When V2MoPd [P4/mmm] is calculated with r2SCAN, the heat of formation is -0.11 eV per atom.